DFT results

Formula; Space group; System; lab value; Functional; Remark; Result
FeMn₂O₆; Cmce; -; -; PBE+D3(BJ); not the ground state; calculated band-gap energy 0.00 eV
Pb₆SeS₅; C2/m; (010) facet, 6.4 Å thick film; -; r2SCAN; -; calculated band-gap energy 0.00 eV
HgZn₂K₃Sb₃; R32; -; -; revPBE+D3(BJ); doubtful: so small a gap may close between the k-points; calculated band-gap energy 0.06 eV
MoWN₂; P3m1; O at the N position (ON) (site 4 of 4), site fraction 1/16; -; PBE; -; density of electronic states g(E) within roughly 0.4 eV on either side of the Fermi level 0.390 states/eV per atom
Mn2SbBi; P-6m2; (11-20) surface, 4.2 Å film; -; WC; -; "density of electronic states g(E) within roughly 0.2 eV on either side of the Fermi level 0.640 states/eV per atom; spin polarization near the Fermi level 7.13 %; largest single-site spin moment (m_max) 3.719 Bohr magnetons"
PtLi₂F₆; P4₂/mnm; (001) facet, 4.6 Å thick film; -; PBEsol; -; surface formation energy 0.33 J/m2
Ti₃NbO₈; Pmm2; Bi at the Ti position (BiTi) (site 1 of 3), site fraction 1/6; -; r2SCAN; -; "unit cell dimension a 3.875 Å; length of lattice vector b 6.512 Å; lattice constant c 8.391 Å; ⟨dNN⟩ (dopant site, 5-fold coordination) 2.253 Å; relative variation of the volume per atom 0.923 %"
WMo7N8; Cm; neutral Mo vacancy (site 3 of 5), 32-atom cell; -; PBE; -; "mean outward displacement of first-shell atoms from the defect site -0.006 Å; displacement d_max of the most displaced host atom 0.168 Å"
Al₃In₂YSc₃N₉; P31m; -; -; PET-OMAD-S (machine-learned potential); -; compression modulus 200 GPa
Zr₂HfN₃; P2₁/m; neutral N vacancy (VN) (next to 2 Hf and 4 Zr), 24-site supercell; -; PBEsol; -; "mean outward displacement of first-shell atoms from the defect site 0.051 Å; displacement d_max of the most displaced host atom 0.073 Å"
Cu₂SrSb₂; P4/nmm; (110) facet, 4.5 Å thick film; -; optB86b-vdW; -; WF 4.00 eV
skutterudite Os₄LaAs₁₂; -; neutral Os-on-As antisite defect (OsAs), 34-site supercell; -; rev-vdW-DF2; -; density of electronic states g(E) within roughly 0.4 eV on either side of the Fermi level 0.214 states/eV per atom
ZnMg₅O₆; C2/m; (100) facet, 12.8 Å thick film; -; PBE; -; conduction band minimum below the vacuum level 1.99 eV
TiSi; Cmmm; under +0.8% of biaxial strain in the (010) plane; -; PBEsol; -; density of electronic states g(E) within roughly 0.4 eV on either side of the Fermi level 0.593 states/eV per atom
Fe2SeTe; P-6m2; (11-20) surface, 3.9 Å film; -; PBE; -; "density of electronic states g(E) within roughly 0.2 eV on either side of the Fermi level 1.471 states/eV per atom; spin polarization near the Fermi level -45.79 %; largest single-site spin moment (m_max) 1.475 Bohr magnetons"
MoSSe; Cm; nanosheet, 3-layer-thick film; -; MACE-MPA-0+D3(BJ) (machine-learned potential); -; cleavage energy 0.56 J/m2
Pb₈AuPd; C222; -; -; PET-MAD-S 1.6 (machine-learned potential); -; compression modulus 41 GPa
Mo₃SeS₅; -; nanosheet; -; PBE; -; "average nearest-neighbour interatomic distance 2.426 Å; thickness between the outermost atoms 3.290 Å; unit cell dimension a 5.550 Å; mean separation ⟨d⟩ between selenium and its 3 closest neighbors 2.543 Å; mean separation ⟨d⟩ between sulfur and its 3 closest neighbors 2.412 Å"
Nb2WCN2; P3m1; neutral Nb vacancy (next to 3 C and 3 N), 24-atom cell, from the pure elements; -; r2SCAN; -; energy of formation 4.34 eV
AlGaN₂; P3m1; (11-20) facet, 4.7 Å thick film; -; LDA; -; surface formation energy 2.43 J/m2
TiHfS₄; Pc; -; -; PBE; -; lowest q = 0 optical phonon frequency ν_opt (minus sign if imaginary) 73.73 cm-1
YCI; C2/m; nanosheet, 2-layer-thick film; -; r2SCAN+D3(BJ); -; density of electronic states g(E) within roughly 0.2 eV on either side of the Fermi level 0.311 states/eV per atom
wurtzite SiGe; P63mc; As substituting for Ge, 25% As; -; r2SCAN+rVV10; -; calculated E_gap (HOMO-LUMO) 0.000 eV
β-GaS; P63/mmc; under +0.8% of biaxial strain in the (0001) plane; unstrained GaS (P63/mmc): band gap 2.5 eV; PBE0@PBE; -; "calculated widest band gap in the vicinity of the Fermi level 2.878 eV; calculated E_gap (HOMO-LUMO) 2.878 eV"